DFT results

Within HSE06, rhombohedral Rb₂NiPdF₆ in R3m is found to have an Eg (HSE06) of 4.06 eV.
Within PBEsol against the same mixture, tetragonal RbCrF₃ perovskite (compare: mixture) is found to have a PBEsol energy relative to the mixture of competing phases of 136 meV atom⁻¹.
Within r2SCAN, orthorhombic RbCuCrS₃ in Cmcm is found to have a calculated band gap Eg of 0.00 eV.
Within r2SCAN, rhombohedral Gd₈O₅N₄H₂ in R3m is found to have a mean atomic volume of 14.3 Å^3/atom.